DFT results

Q: What does r²SCAN+SOC give for InTiPt6 (P4/mmm)?
A: The theoretical band gap is 0.0 eV.